Calculated properties

SnPb₃S₄ [#65], neutral V_S (next to 5 Pb and 1 Sn), 32-site supercell, all Δμ = 0 relative to the elemental phases
functional: PBEsol
formation energy: 2.01 eV

GeCrTe₃, 2D sheet
functional: PBE
ionization energy: 4.83 eV

NbWTe₄ [#187], neutral V_Te (next to 3 Nb), 24 atoms per supercell
functional: rev-vdW-DF2
mean outward shift of the defect site's first shell of neighbours: 0.256 Å
largest shift of a host atom: 0.435 Å

beta-Y₂Si₂O₇, neutral V_O (site 2 of 3), 33-site supercell, all Δμ = 0 relative to the elemental phases
functional: PBE
formation energy: 5.58 eV

GaVS4 [Cmcm]
functional: PBEsol
volume: 20.2 Å³/atom

Mn [#213], (001) face, thickness t = 5.9 Å
functional: LDA
remark: doubtful
work function: 4.70 eV
experiment: Mn (I-43m): work function 3.9 eV (polycrystal, preferred literature value)

Hf₄C₃N [#123], B_N, biaxial ε∥ = +1.6% on (001), doping level 1/4
functional: PBE
remark: doubtful
substitution energy: 2.78 eV

TaWN₂ [#156], (112̄0) face, thickness t = 6.1 Å
functional: MACE-MPA-0 (machine-learned potential)
surface energy: 1.07 J/m2

SrMgF₄ [#36], (010) face, thickness t = 22.1 Å
functional: PBE0@PBE
theoretical smallest direct gap: 9.238 eV

YAuH₂O₄ [#6]
functional: AM05
density of states within about 0.4 eV of the Fermi level: 0.324 states/eV per atom

ordered Ga₀.₂₅Al₀.₇₅P₀.₂₅Sb₀.₇₅ [#6]
functional: PBEsol+D3
remark: doubtful: it includes the strain energy of another functional's geometry
formation energy: -0.17 eV/atom

K₄ZnAs₂ [#166], neutral Kᵢ, 28 atoms per supercell
functional: PBEsol
largest shift of a host atom: 0.441 Å